Computed values

Calculations on Au3Cd (Pm-3m) with r2SCAN yield a wavelength (dip in reflectance) of 480 nm and a reflectance (dip in reflectance) of 51 %.
With r2SCAN, we obtain for Al4AgBa2Si3 (P-4m2, No. 115) a wavelength (dip in reflectance) of 600 nm and a reflectance (dip in reflectance) of 53 %.
With r²SCAN+rVV10, we obtain for AgTe2 (Pnnm, No. 58) a wavelength (dip in reflectance) of 720 nm and a reflectance (dip in reflectance) of 33 %.
Calculations on In3Rh2MgCa2 (Cm, No. 8) with r2SCAN yield a wavelength (dip in reflectance) of 450 nm and a reflectance (dip in reflectance) of 48 %.